As4S3Se3, neutral S vacancy (site 2 of 3) in a sheet, 30-atom cell, from the pure elements
functional: PET-OMAD-S (machine-learned potential)
ΔE<sub>f</sub>: 1.25 eV

AlGaO<sub>3</sub> (No. 161), neutral point defect Al<sub>Ga</sub>, 40-atom cell, from the pure elements
functional: MACE-MPA-0 (machine-learned potential)
ΔE<sub>f</sub>: -2.86 eV

TaW<sub>2</sub>MoS<sub>8</sub> (No. 187), neutral point defect V<sub>S</sub> (site 3 of 4), 36-atom cell, from the pure elements
functional: DFT (LDA)
remark: doubtful: it includes the strain energy of another functional's geometry
ΔE<sub>f</sub>: 4.12 eV

HfMoN<sub>2</sub> (No. 187), neutral point defect V<sub>N</sub> (next to 3 Hf and 2 Mo), 32-atom cell, from the pure elements
functional: DFT-PBEsol
ΔE<sub>f</sub>: 2.03 eV

HfTiGe<sub>2</sub>Si<sub>2</sub> (No. 22), neutral point defect V<sub>Si</sub>, 36-atom cell, from the pure elements
functional: DFT-r2SCAN
ΔE<sub>f</sub>: 1.93 eV

ordered Ge<sub>0.5</sub>Si<sub>0.5</sub>O<sub>2</sub> (No. 14), neutral point defect V<sub>O</sub> (next to 1 Ge and 2 Si), 36-atom cell, from the pure elements
functional: DFT-PBEsol
ΔE<sub>f</sub>: 5.37 eV

K<sub>5</sub>Te<sub>3</sub> (No. 87), neutral point defect V<sub>K</sub> (6-fold site), 32-atom cell, K-rich
functional: SevenNet-l3i5 (machine-learned potential)
ΔE<sub>f</sub>: 1.21 eV

B1 MgO, neutral point defect V<sub>O</sub>, 32-atom cell, O-rich
functional: rev-vdW-DF2
ΔE<sub>f</sub>: 7.25 eV

AuGaAl (No. 166), neutral point defect Al<sub>i</sub>, 24-atom cell, from the pure elements
functional: PET-OMAD-S (machine-learned potential)
ΔE<sub>f</sub>: 1.02 eV

InGaAs2 (P3m1), neutral In-on-Ga antisite, 36-atom cell, from the pure elements
functional: DFT (LDA)
remark: doubtful: it includes the strain energy of another functional's geometry
ΔE<sub>f</sub>: 0.06 eV

Ti<sub>4</sub>CN<sub>3</sub> (No. 166), neutral point defect V<sub>Ti</sub> (next to 3 C and 3 N), 32-atom cell, from the pure elements
functional: DFT (LDA)
remark: doubtful: it includes the strain energy of another functional's geometry
ΔE<sub>f</sub>: 6.30 eV

GaAl<sub>2</sub>P<sub>3</sub> (No. 156), neutral point defect P<sub>Ga</sub>, 24-atom cell, from the pure elements
functional: SevenNet-0+D3(BJ) (machine-learned potential)
ΔE<sub>f</sub>: 1.32 eV

CoCu<sub>5</sub> (No. 166), neutral point defect Cu<sub>Co</sub>, 24-atom cell, Cu-rich
functional: DFT-PBEsol
ΔE<sub>f</sub>: 2.64 eV

ordered Mg<sub>0.75</sub>Cd<sub>0.25</sub> (No. 194), neutral point defect Mg<sub>Cd</sub>, 24-atom cell, Cd-rich
functional: DFT-PBE
ΔE<sub>f</sub>: 0.49 eV

ordered Ta<sub>0.5</sub>Nb<sub>0.5</sub>N (No. 164), neutral point defect B<sub>i</sub>, under +1.2% of biaxial strain in the (0001) plane, 32-atom cell, from the pure elements
functional: DFT-PBE
ΔE<sub>f</sub>: 3.77 eV

Si4CGe3 (Pm), neutral C vacancy (site 2 of 2), 32-atom cell, from the pure elements
functional: DFT-PBE
ΔE<sub>f</sub>: 0.24 eV